{"formula": "Zn2STe", "sg": "R3m", "case": "(11-20) surface, 8.1 Å film", "xc": "DFT-PBE", "electron affinity [eV]": 3.47}
{"formula": "hexagonal Li3P", "sg": "P6_3/mmc", "case": "(10-10) surface plane, 7.3 Å slab", "xc": "DFT-PBEsol", "electron affinity [eV]": 3.28}
{"formula": "Ge2SiN4", "sg": "P2_1/m", "case": "(0 1 0) surface plane, 7.6 Å slab", "xc": "DFT-PBEsol", "electron affinity [eV]": 5.00}
{"formula": "Hg3B2O6", "sg": "R-3c", "case": "two-dimensional (2D) nanosheet, 2-layer slab", "xc": "PBE+D3(BJ)", "electron affinity [eV]": 3.57}
{"formula": "BN", "case": "(110) film, about 9 Å thick", "xc": "HSE06@PBE", "electron affinity [eV]": 3.81}
{"formula": "In2GaP3", "sg": "Imm2", "case": "(1 0 0) surface plane, 8.0 Å slab", "xc": "PW91", "electron affinity [eV]": 4.00}
{"formula": "RbCuTe", "sg": "P4/nmm", "case": "(1 0 0) surface plane, 4.7 Å slab", "xc": "DFT-PBEsol", "electron affinity [eV]": 1.89}
{"formula": "wurtzite ZnO", "case": "(10-10) surface plane, 11.4 Å slab", "xc": "PBEsol+D3", "electron affinity [eV]": 4.80, "observed": "electron affinity = 4.6 eV (single crystal, (10-10) face, sputtered and annealed, extrapolated to time zero after annealing, ARUPS)"}
{"formula": "SiGe", "sg": "C2/m", "case": "(001) surface, 13.4 Å film, hydrogen-capped", "xc": "HSE06@PBE", "electron affinity [eV]": 3.44}
{"formula": "B1 MgSe", "case": "(1 1 0) surface plane, 11.7 Å slab", "xc": "DFT-PBEsol", "electron affinity [eV]": 3.82}
{"formula": "Cd2Zn3S3Se2", "sg": "R3m", "case": "(11-20) surface plane, 7.9 Å slab", "xc": "DFT (LDA)", "electron affinity [eV]": 4.24}
{"formula": "Al3As2Sb", "sg": "Imm2", "case": "(100) surface, 4.1 Å film", "xc": "hybrid DFT (HSE06)", "electron affinity [eV]": 3.44}
{"formula": "PbCl2-type ThS2", "sg": "Pnma", "case": "(001) surface, 12.8 Å film", "xc": "DFT-PBEsol", "electron affinity [eV]": 3.68}
{"formula": "Sc2InN3", "case": "(001) film, about 10 Å thick ({110} on the underlying cubic axes)", "xc": "DFT-PBEsol", "electron affinity [eV]": 3.11}
{"formula": "rock salt KCl", "sg": "Fm-3m", "case": "(1 1 0) surface plane, 15.8 Å slab", "xc": "DFT (r2SCAN)", "electron affinity [eV]": 0.91, "observed": "KCl (Fm-3m): electron affinity = 0.4 eV"}
{"formula": "SrMgSe2", "sg": "P4/mmm", "case": "(110) surface, 8.9 Å film", "xc": "DFT (r2SCAN)", "electron affinity [eV]": 3.18}
{"formula": "MgCd2ZnS4", "sg": "P3m1", "case": "(11-20) surface plane, 4.0 Å slab", "xc": "PW91", "electron affinity [eV]": 3.32}
{"formula": "ordered Ge0.5Si0.5O2", "sg": "Cmmm", "case": "(0 1 0) surface plane, 6.1 Å slab", "xc": "DFT (r2SCAN)", "electron affinity [eV]": 4.99}
{"formula": "ordered GaP0.25As0.75", "sg": "Cm", "case": "(0 1 0) surface plane, 10.1 Å slab", "xc": "MS2", "electron affinity [eV]": 4.21}
{"formula": "ordered MgS0.25Se0.75", "sg": "P-6m2", "case": "(11-20) surface plane, 6.7 Å slab", "xc": "HSE06@PBE", "electron affinity [eV]": 2.91}
{"formula": "ordered Ga0.75Al0.25As", "sg": "P3m1", "case": "(11-20) surface plane, 10.1 Å slab", "xc": "PBE0@PBE", "electron affinity [eV]": 3.37}
{"formula": "Pb3CdTe4", "sg": "C2/m", "case": "(1 0 0) surface plane, 7.3 Å slab", "xc": "HSE06@PBE", "electron affinity [eV]": 3.71}
{"formula": "AlAs", "case": "thin (110)-oriented layer, ~8 Å thick, outermost As replaced by P", "xc": "BLYP", "electron affinity [eV]": 3.95}
{"formula": "Hg6SeTe5", "sg": "Cm", "case": "(010) surface, 6.8 Å film", "xc": "DFT (LDA)", "electron affinity [eV]": 4.51}